Calculated properties

Cd3HgZn4S8 [Pm], neutral F interstitial, 32-atom cell, from the pure elements by r2SCAN+SOC -> ΔEf -1.47 eV
TiRuIrSn [I-4m2], neutral Ru-on-Ti antisite, 32-atom cell, from the pure elements by r2SCAN+SOC -> ΔEf 2.76 eV
La2Rh [R-3m] by PET-OMat-S (machine-learned potential) -> lowest Γ-point phonon frequency excluding acoustic modes (imaginary reported as negative) 69.25 cm⁻¹
InTaO4 [Cmmm], (100) surface, 13.5 Å film by HSE06 -> surface formation energy 2.08 J m⁻²
ordered CsNa0.5Li0.5Te0.25Se0.75 [Fmm2, No. 42] by PBEsol -> hole effective mass (harmonic mean over directions) 0.912 m0, G_VRH 9.43 GPa, Young's modulus E in the Hill approximation 24.31 GPa, frequency of the highest optical mode at Γ in the computed cell 285.4 cm⁻¹, mixing energy relative to Cs2NaLiTe2 and Cs2NaLiSe2 in the P-4m2 structure 8.581 meV per atom, Poisson's ratio (Voigt–Reuss–Hill average) 0.289
Ni3ZnAl2 [P4/mmm, No. 123], copper dopant on an aluminum site (Cu_Al), sublattice concentration 1/8 by HSE06 -> density of states within about 0.4 eV of the Fermi energy 0.378 states/eV per atom
AuCuSn2 (10-10) surface [P-3m1, No. 164], thickness t = 7.3 Å by PBEsol -> density of states within about 0.2 eV of the Fermi energy 0.517 states/eV per atom
ZrRhZnIn [F-43m] by PBEsol (remark: without LO-TO splitting) -> top zone-centre optical mode 197 cm⁻¹
ordered Mg2.5Zn0.5Ga [P6_3/mmc, No. 194], lithium dopant on a magnesium site (Li_Mg) (4-fold site), sublattice concentration 1/30 by r2SCAN+SOC -> density of states within about 0.4 eV of the Fermi energy 0.249 states/eV per atom
Pt2Ag3 [I4/mmm], (001) surface, 10.3 Å film by r2SCAN+SOC -> work function Φ 4.43 eV
RbTl2NbSe4 [I-42m, No. 121] by r2SCAN -> cell length a 7.933 angstrom, cell parameter along the c axis 8.367 angstrom, theoretical density 5.695 g/cm^3, mean nearest-neighbour distance 2.744 angstrom, mean Nb–neighbor distance (4 nearest neighbors) 2.410 angstrom
Sr2PdNiAs4 [Pm, No. 6], cadmium dopant on a palladium site (Cd_Pd), sublattice concentration 1/4 by MS-PBEl (remark: doubtful: the average over energy may be far from the value at the Fermi level itself, and can even change the other way) -> density of states within about 0.4 eV of the Fermi energy 0.398 states/eV per atom
VW2CN2 [P-6m2], (11-20) surface, 8.5 Å film by r2SCAN+SOC -> density of states within about 0.2 eV of the Fermi energy 0.432 states/eV per atom
ordered In0.125Ga0.875As0.125P0.875 [Pm, No. 6], distant dopant pair by GFN1-xTB (tight binding) (remark: doubtful: the cells may differ in a second way, such as a distortion that only some of them made, so their differences needn't come from the stated change) -> pair association energy (negative favors association) 0.021 eV
Tl5InS4 [C2/m, No. 12], 2D slab, 1 layer thick by rev-vdW-DF2 -> cleavage energy 0.37 J m⁻²
Ag2TeI4 [I4/m, No. 87], phosphorus dopant on a tellurium site (P_Te), sublattice concentration 1/4 by mBEEF -> net spin magnetization integrated over the cell 0.997 μ_B, highest spin moment of any atom 0.378 μ_B
Ba3MgFe2O9 [P-3m1, No. 164], neutral vacant iron site (Va_Fe), 30 atoms per supercell by r2SCAN -> net spin magnetization integrated over the cell 2 μ_B, highest spin moment of any atom 2.360 μ_B
Mg2HgZn5S8 [P3m1], neutral Zn vacancy (site 3 of 5), 64-atom cell, from the pure elements by mBEEF (remark: doubtful: it includes the strain energy of another functional's geometry) -> ΔEf 4.40 eV
Li2MgIn (110) surface [Fm-3m, No. 225], thickness t = 9.4 Å by HSE06 -> work function Φ 3.64 eV
lutetium orthotantalate [P2/c, No. 13], sulfur dopant on an oxygen site (S_O) (4-fold site), sublattice concentration 1/16 by MACE-MPA-0 (machine-learned potential) -> substitution energy 4.60 eV
V3Fe3Al2 [R3m, No. 160], neutral vacant iron site (Va_Fe) (site 3 of 3), relative to the pure elements, supercell of 32 atoms by r2SCAN+rVV10 (remark: doubtful: it includes the strain energy of another functional's geometry) -> ΔEf 2.58 eV
In2TaNbO8 [C2] by r2SCAN -> formation energy from the elements -2.57 eV atom⁻¹
ordered Hf0.75Ti0.25S0.5Se1.5 [P3m1, No. 156], arsenic dopant on a selenium site (As_Se) (site 4 of 6), sublattice concentration 1/18 by LDA (remark: doubtful: it includes the strain energy of another functional's geometry) -> substitution energy 1.83 eV
La2PdCu3As4 [P-4m2, No. 115], yttrium dopant on a lanthanum site (Y_La), sublattice concentration 1/8 by PBEsol -> density of states within about 0.4 eV of the Fermi energy 0.286 states/eV per atom